HgIn$_4$As$_4$Se [No. 160], substitutional lead impurity at the indium site (PbIn) (site 2 of 4), 25% Pb-doped; hybrid DFT (HSE06); computed E$_{LUMO}$ − E$_{HOMO}$ 0.000 eV